DFT results

thermal ALD of CoSi on Co/Si-terminated CoSi(100) from Co(iPr-dad)2, then SiH4, then H2, doses: 10 Pa for 2 s then 100 Pa for 10 s then 100 Pa for 10 s, with 5 s purges, iPr-dad: 1,4-diisopropyl-1,4-diazabutadiene | a mean-field microkinetic model on optB88-vdW//rev-vdW-DF2 (worse than guessing on published processes) (remark: this model missed its lab check; growth from the precursor alone may be false; the model has no sink for the precursor's carbon, so any that stays limits growth; self-limited growth, off the film's composition) | net Co growth per cycle (200 °C): 1.1 atoms/nm² | net Si growth per cycle (200 °C): 2.1 atoms/nm² | net Co growth per cycle (300 °C): 1.4 atoms/nm² | net Si growth per cycle (300 °C): 2.8 atoms/nm² | net Co growth per cycle (400 °C): 1.4 atoms/nm² | net Si growth per cycle (400 °C): 2.8 atoms/nm²
thermal AB-cycle ALD of CoSi2 (A = Co2(CO)8, B = SiH3N(CH3)2) on Si-terminated CoSi2(111), doses: 10 Pa for 2 s then 100 Pa for 10 s, with 5 s purges | a mean-field microkinetic model on optB88-vdW//rev-vdW-DF2 (worse than guessing on published processes) (remark: this model missed its lab check; growth from the precursor alone may be false; the model has no sink for the precursor's carbon, so any that stays limits growth; saturation is unsure, as dense layers rebuild the surface; no growth of CoSi2, with solid C favoured; that may be false, as this functional puts deposition too far uphill) | net Co growth per cycle (100 °C): 0.00 atoms/nm² | net Si growth per cycle (100 °C): 0.00 atoms/nm² | net Co growth per cycle (200 °C): 0.00 atoms/nm² | net Si growth per cycle (200 °C): 0.00 atoms/nm²